Calculated properties

| formula | case | functional | remark | log10 uptake rate on W(110) minus log10 uptake rate on SiO2 at 150 °C | log10 uptake rate on W(110) minus log10 uptake rate on SiO2 at 250 °C | log10 uptake rate on W(110) minus log10 uptake rate on SiO2 at 350 °C |
|---|---|---|---|---|---|---|
| clean W(110) surface versus an a-SiO2 surface with 4.1 OH groups per nm² | initial uptake of HfCl4 after the inhibitor trimethoxy(phenyl)silane (100 Pa; a layer with a one-molecule gap in each cell wherever it stays), at 10 Pa precursor | transition-state theory on r2SCAN+rVV10 (no better than guessing on published processes) | this method missed its lab check on sticking probabilities; first steps on ideal surfaces, not a film's selectivity; one patch of a glass that a learned potential made; the slab has a lower form; this approach missed its lab check on selectivity; uptake on W(110) may be too high | 0.0 | 0.0 | 0.0 |